DFT results

InGaZnO4 quenched into the amorphous state at 270 K ps⁻¹, O atom (bonded to 2 In, 1 Ga and 1 Zn; 3.98 Å from the defect) at an O vacancy (charge +2; the missing O was bonded to 1 In and 2 Ga; nearest metals Ga at 2.1 Å, In at 2.2 Å, Ga at 2.4 Å, Zn at 3.0 Å and Ga at 3.0 Å) / HSE06 on r²SCAN geometries (remark: such values missed their lab check; a learned potential made the glass; includes a lasting rearrangement of the glass) / quadrupole coupling C_Q of ¹⁷O: 3.46 MHz